SnSSe (P3m1, trigonal), free-standing 2D crystal, 3-layer-thick film by PBE+D3(BJ) (remark: doubtful) -> IP 5.8 eV